| Formula | System | Functional | Remark | Defect-induced initial-state ΔEB(Zn 2p) for one atom at a distance of 4.3 Å from the defect center [eV] | Defect-induced initial-state ΔEB(Ga 2p) for one atom at a distance of 4.7 Å from the defect center [eV] |
|---|---|---|---|---|---|
| bilayer of a-Al2O3 on top of a-InGaZnO4 | Ga vacancy with added 2 H (charge +1; 2.0 Å into the amorphous InGaZnO4 from the interface; nearest its centre are H at 1.4 Å, O at 1.5 Å and O at 1.6 Å) in a stack | PBEsol on HSE06 geometries | atoms' shifts narrowly missed their lab check; one small model of the interface; includes a wider rearrangement of the stack; a lower structure may be missing | 0.34 | 0.35 |